Calculated properties

hexagonal CdCuBa2 [P63/mmc]; vdW-DF-cx; volume 38 Å³/atom